brownmillerite-type Ca2Al2O5, substitutional antimony impurity at the calcium site (Sb_Ca), sublattice concentration 1/8 / HSE06 (remark: doubtful: the result may have an error that comes from the set-up or the analysis) / highest spin magnetic moment among all atomic sites: 0.156 μB
AgS2 (space group Pa-3, #205), neutral silver-on-sulfur antisite (Ag_S), 24-atom supercell / r²SCAN+D4 / DOS near E_F (about ±0.4 eV): 0.437 states/eV per atom
ScAlTaNbO8 (space group Cm) / r2SCAN / crystal density: 5.133 g/cm3 / mean nearest-neighbour (NN) spacing: 1.900 Å / a-axis length: 12.51 Å / unit-cell parameter b: 3.846 Å / cell length c: 6.670 Å / β (conventional cell): 107.1 deg
Cu2MnSiS4 (space group I-42m, #121) / HSE06 / theoretical band gap: 2.59 eV
EuC2 (space group I4/mmm, #139), neutral europium vacancy (V_Eu), 24-atom cell, C-rich growth conditions / PBEsol / formation energy E_f: 5.91 eV
ZnOsF6 (space group R-3, #148), substitutional tantalum impurity at the osmium site (Ta_Os), sublattice concentration 1/4 / HSE06 / DOS near E_F (about ±0.4 eV): 0.127 states/eV per atom / electron spin polarization in an energy window around E_F: -99.86 % / total spin magnetic moment of the cell: 5 μB / highest spin magnetic moment among all atomic sites: 1.038 μB
CaLaNiCu(110) surface (space group Amm2, #38), 7.1 Å thick film / r2SCAN / workfunction: 2.99 eV
Fe3Ni20B6 (space group Fm-3m, #225) / PBEsol+DMFT / highest long-lived on-site d-electron moment in the paramagnetic (PM) phase: 2.789 μB / largest unscreened (instantaneous) d-shell local moment: 2.938 μB
Cd5ZnS5Te (space group P3m1, #156), substitutional silver impurity at the cadmium site (Ag_Cd) (site 3 of 5), sublattice concentration 1/20 / BEEF-vdW (remark: doubtful: the moment doesn't fit the electron count, so bands are partly filled on this k-mesh) / total spin magnetic moment of the cell: 0.556 μB / highest spin magnetic moment among all atomic sites: 0.049 μB
WMo3CrC5 (space group Amm2, #38) / optPBE-vdW / DOS near E_F (about ±0.4 eV): 0.253 states/eV per atom
MgCdSTe (space group P3m1, #156), neutral oxygen in an interstitial position (O_i), 36-atom cell, μ_i = μ_i(pure element) / HSE06 (remark: doubtful: it includes the strain energy of another functional's geometry) / formation energy E_f: -0.73 eV
TiCo2Ge (space group Fm-3m), (110) surface, 8.2 Å film / LDA / net spin moment: 0.00 μB per atom